Computed values

HSE predicts that AlGeTe (R-3m) has a calculated E_gap of 1.26 eV.
r²SCAN, averaged at 300 K gives AgAuBr2Cl2 (C2/c, monoclinic) a ⟨mh*⟩ of 3.25 m₀.
r²SCAN gives La2AgSBr5 (Pm) a formation enthalpy of -1.92 eV/atom.
HSE predicts that ZnBe3Se4 (P-43m, cubic) has a calculated E_gap of 3.56 eV.